Calculated properties

With PBEsol on rescaled r2SCAN geometries (VASP), we obtain for hafnium at a substitutional germanium site at the extrinsic stacking fault on the (111) plane in cubic Ge (germanium) (space group No. 227) (in the q = 0 charge state) (remark: not checked against measurements) a ΔE_seg (site adjacent to the fault plane, nearest position, negative = segregation favored) of -0.107 eV and a minimum segregation energy among sites near the fault, negative if attractive of -0.160 eV. Calculations on Si3Ge (P-4m2) with As on 3.12% of the Ge sites (3.8×10²⁰ cm⁻³) (ordered alloy, periodic array of neutral dopants, at the undoped r2SCAN lattice, no spin-orbit coupling) with HSE06 on r2SCAN geometries (remark: this method missed its lab check) yield an optical effective mass of the undoped host in the rigid-band approximation at the same electron concentration of 0.422 m0 and a bare plasma frequency ωp of the pristine host under rigid-band n-type doping to the same carrier density of 1.11 eV. With rev-vdW-DF2//PBE0-D3(BJ), we obtain for the gas-phase reaction SiH3Br → SiH2 + HBr (remark: not checked against measurements) an enthalpy of reaction at 298 K of 302.3 kJ/mol. Calculations on CH3CH(CH2)CH3 ligand loss from Al(CH3CH(CH2)CH3)(Me-amd)* to give Al(Me-amd)* and CH3CH(CH2)CH3* on the Al/Co termination of CoAl(110) (Me-amd: N,N'-dimethylacetamidinate) with optB88-vdW//rev-vdW-DF2 (remark: this method puts whole depositions too far uphill) yield a ΔrE for separately adsorbed species of -0.01 eV.